## monoclinic Ba$_{4}$Te$_{3}$SeS$_{4}$ (Cm)
HSE06+D3 results
remark: doubtful: the cell and its end members may not have kept one structure
excess enthalpy over a mechanical mixture of Cmcm BaSeS and Cmcm BaTeS: 1.107 meV atom⁻¹